crystal  space group  case  theory  remark  result
AgCd  #221  -  PBEsol  not checked against measurements; the lattice has imaginary phonons at 295 K in one or more functionals  ballistic conductance per area (across the (001) plane) 0.847 ×10¹⁵ S/m²; ballistic conductance per area (across the (110) plane) 0.820 ×10¹⁵ S/m²; ballistic conductance per area (across the (111) plane) 0.869 ×10¹⁵ S/m²; ballistic conductance per area (mean over all planes) 0.842 ×10¹⁵ S/m²
the aqueous equilibrium [Zr(H2O)8]⁴⁺ + F⁻ ⇌ [ZrF(H2O)7]³⁺ + H2O  -  -  r2SCAN-D4/SMD//B3LYP-D4 with no outer waters  the same calculation in ωB97M-V/SMD missed its lab check; the method's mean absolute error on like measurements is 8.8 log units  log10 of the binding constant at 25 °C 29.3
TiN(111)/a-HfO₂/TiN(111) MIM stack with an additional O areal density of 5.2 nm⁻²  -  int. 2  r2SCAN  one small model of the interface; the same calculation in HSE06 failed its lab check on electron barriers  hole barrier from the Fermi level to the oxide's VBM 3.79 eV
(211) twin boundary in θ-CuAl2  -  -  LAK + Landauer transport  the same calculation in r2SCAN missed its lab check on pure metals' clean boundaries; may include another fault beside the boundary  specific resistance 0.949 fΩ m²; mean electron reflection probability 46.9 %; Landauer conductance per area 0.4948 ×10¹⁵ S/m²
amorphous In-Ga mixed oxide with a molar In-to-Ga ratio of 2:1  -  O atom (bonded to 3 In and 1 Ga; to 2 In and 1 Ga without the defect; 2.54 Å from the defect) at an O vacancy holding two H (charge 0; as two H on metals; the missing O was bonded to 3 In and 1 Ga; nearest metals Ga at 1.9 Å, In at 2.2 Å, In at 2.3 Å, In at 2.5 Å and In at 3.4 Å)  HSE06 on r2SCAN geometries  such values missed their lab check; a learned potential made the glass  quadrupole coupling C_Q of ¹⁷O 2.97 MHz
rock salt GaN with Ca on 4.17% of the cation sites and Hf on 4.17% of the cation sites  -  stress-free, one quasi-random Ga44Ca2Hf2N48 cell  PBEsol  the same calculation in r2SCAN+rVV10 missed its lab check  energy relative to the wurtzite phase 704.0 meV per formula unit
N at the asymmetric 82° grain boundary (-1 3 -2)/(-1 0 1) in C54 TiSi2  -  lowest arrangement found, 4.97 solute atoms per nm², with a the shortest axis and c the longest  r2SCAN  not checked against measurements; the solute changed the boundary's structure; a lower structure may exist  segregation energy from its most stable site in bulk TiSi2 (negative if bound) (mean per solute atom) -1.47 eV
single H trapped at an O vacancy in amorphous In–Zn–O with an In:Zn cation ratio of 1:1  -  averaged over sites  HISS  a learned potential made the glass; not checked against measurements; leaves out sites that trap nothing, so probably too deep for the whole film; some of its traps are shallow in r2SCAN, and may ionise in a larger cell  transition level below conduction band (+1/-1) -0.81 eV; transition level below conduction band (+1/-1, after any downhill hop at each charge) -0.88 eV